Task: estimate the MACE-MPA-0+D3(BJ) (machine-learned potential) result for LaScTe3 (P3m1) (remark: doubtful: it relaxed to a cell whose proportions differ from the given one's by over 8%).
Answer: V/N 37.3 Å^3/atom